Calculations on Ba1 Cu1 Pb2 in Cmcm with r2SCAN yield an atomic volume of 30 Å^3/atom.
With MACE-MPA-0 (machine-learned potential), we obtain for TiCuB in P-3m1 an atomic volume of 12 Å^3/atom.